At the PBEsol ΔSCF on r²SCAN+rVV10 geometries level, an Al atom (bonded to 3 O, and to O of the surface) of intact adsorbed Al(OiPr)3 on hydroxylated α-Al2O3(0001), with 15.3 bridging OH per nm² (coverage 0.73 per nm²) (remark: its lab check passed, but had no case like this; its calibration, in a metal, may not carry over) shows a BE(Al 2p3/2) relative to E_vac of the surface prior to adsorption (single-line experimental calibration) of 78.09 eV.